Q: What does r2SCAN+U give for In1 La1 Ni1 O6 Ru1 (P42)?
A: The calculated direct band gap is 0.58 eV.

Task: estimate the r2SCAN+rVV10 result for Bi3 Ga1 Se6 (P21/m).
Answer: crystallographic density Dx 6.71 g/cm^3, E_hull (compound itself excluded from the hull) 57 meV/atom and cohesive energy of the solid 3.13 eV/atom

Task: estimate the r²SCAN result for ordered K0.5Na0.5TiTe2 (P-3m1).
Answer: G-modulus 22 GPa and elastic modulus (E) 54 GPa

Q: What does r²SCAN give for As1 Cu3 Mn1 Ru1 (Cmcm)?
A: The crystallographic density Dx is 8.57 g/cm^3, the E_hull (compound itself excluded from the hull) is 56 meV/atom, the cohesive energy of the solid is 4.15 eV/atom and the density of states at the Fermi level is 0.34 per eV per atom.

Q: What does r2SCAN+rVV10 give for As1 Bi3 Cr1 (C2/m)?
A: The magnetic moment is 0.00 μB/atom.

Q: What does r2SCAN+U+rVV10 give for N2 O6 Ti1 (P-31c)?
A: The calculated direct band gap is 2.76 eV.

Q: What does r²SCAN give for BaTiAs2 (Cmce)?
A: The volume is 30.1 Å^3/atom.

Q: What does r2SCAN+rVV10 give for In1 Sb1 Si2 (P-3m1)?
A: The magnetic moment is 0.00 μB/atom.

Q: What does r²SCAN give for NdFeO3 perovskite?
A: The crystallographic density Dx is 6.94 g/cm^3 and the E_hull (compound itself excluded from the hull) is -25 meV/atom.
As measured, it has a density of 6.96 g/cm³ (single crystal, X-ray density, X-ray diffraction).

Task: estimate the r²SCAN result for LaCo2Cu3 (Cmmm).
Answer: magnetic moment 0.00 μB/atom

Q: What does r²SCAN give for Al2 Co2 Ge2 Mn2 Sr1 (I4mm) (remark: not an altermagnet, but too close in energy to one to be ranked)?
A: The degree of spin polarisation of a current flowing in the best direction is 0.00 %, the largest altermagnetic splitting between spin-up and spin-down bands is 0.00 eV and the average altermagnetic spin splitting is 0.000 eV.

Q: What does PBEsol give for N3 Ni2 Ti3 (I4/mmm)?
A: The crystallographic density Dx is 6.42 g/cm^3, the E_hull (compound itself excluded from the hull) is 84 meV/atom and the density of states at the Fermi level is 0.75 per eV per atom.

Q: What does r²SCAN give for Be2 Ni1 (Cmcm)?
A: The magnetic moment is 0.00 μB/atom.

Task: estimate the r²SCAN result for the (10-11) surface of Ra2Ba3AuSb3 (P63/mcm) (remark: perhaps lowered by a distortion).
Answer: specific surface energy 0.51 J m⁻²

Q: What does LDA give for Co1 Fe2 Ir1 Sc1 Y1 (Cm) (compare: mixture)?
A: The V0 (LDA) is 14.32 Å^3/atom, the LDA-calculated formation enthalpy ΔHf at 0 K is -0.389 eV/atom and the largest magnetic moment on any atom from DFT-LDA is 1.59 Bohr magnetons.

Q: What does HSE06 give for Zn2BeWN4 (I-4)?
A: The calculated energy gap is 3.60 eV.

Q: What does r²SCAN give for Co9 Nb6 Sb8 (F-43m)?
A: The largest site-resolved magnetic moment is 2.33 Bohr magnetons, the Js is 0.00 T and the FM stabilisation energy against the most favourable competing order is -121 meV per magnetic atom.

Task: estimate the r2SCAN+rVV10 result for Mg1 S6 Sc2 Ta1 (C2/m).
Answer: magnetic moment 0.00 μB/atom

Task: estimate the DD-r2SCANH with spin-orbit coupling result for K3 Mo1 O5 (I4/m).
Answer: DD-r2SCANH minimum direct gap minus fundamental gap 0.00 eV

Q: What does r2SCAN+rVV10 give for Bi1 O2 Se1 (P4/nmm)?
A: The formation enthalpy is -0.85 eV/atom.

Q: What does isotropic Eliashberg theory in r2SCAN give for Ac1 Ge1 Ni2 (R-3m)?
A: The r2SCAN-based critical temperature within the isotropic Migdal–Eliashberg formalism is 0.0 K.

Q: What does r2SCAN+U give for Cr2 Fe3 O6 (P-1)?
A: The largest site-resolved magnetic moment is 3.38 Bohr magnetons, the Js is 0.00 T and the FM stabilisation energy against the most favourable competing order is -16 meV per magnetic atom.

Q: What does HSE06 give for Mo1 O3 Sc1 (P-1)?
A: The largest site-resolved magnetic moment is 1.45 Bohr magnetons and the Js is 0.00 T.

Q: What does r2SCAN+U give for Mo2O5 (Pnna)?
A: The magnetic moment is 0.00 μB/atom.